Formula; Case; Functional; Remark; Energy of the final state relative to the neutral dangling bond alone and NH3 in the gas [eV]
three-coordinated Si dangling-bond site (all three neighbours O) near the interface of SiO2 on a Si(001) substrate, interface model 3; 3.6 Å into the amorphous SiO2 from interface 2, total charge 0, reaction: Si• + NH3 → Si-NH2 + H; RPBE; "one path at one site in one model; the bonds that change differ from those named; the products have a lower arrangement; not checked against measurements"; 0.43
unsaturated bond on a Ge atom bonded to three O atoms, close to the interface of GeO2 on Ge(001); 3.7 Å into the amorphous GeO2 from interface 2, total charge 0, reaction: Ge• + NH3 → Ge-NH2 + H; HISS; "one path at one site in one model; the bonds that change differ from those named; an end point may not be fully relaxed; the end is hardly a minimum; the products have a lower arrangement; not checked against measurements"; 1.28